compound; symmetry; functional; real part of the dielectric function at 633 nm; imaginary part of the dielectric constant at a wavelength of 633 nm
Mg3V2Al18; No. 227; r2SCAN; -6.4; 37
HfRhGa; No. 189; r2SCAN; 17; 16
BaZr3N4; P63/mmc; r2SCAN; -2.6; 1.6
La2AlSi3; No. 44; r2SCAN; -1.2; 17
Ti3TaSn2C2; P3m1; r2SCAN; 3.4; 15
Mg8Pt2Zn; No. 71; r2SCAN; -11; 17
Pd3AuAl4; No. 146; r2SCAN; 1.9; 17
Zr2PtZn16; R3m; r2SCAN; 0.87; 21
Hf5NbN6; No. 12; r2SCAN; -21; 9.4
Y3Mg3PtZn2; P-62m; r2SCAN; -9.5; 17
CeRuIn; C2/m; r2SCAN; 5.8; 18
Ag5InSn2; No. 139; r2SCAN; -17; 15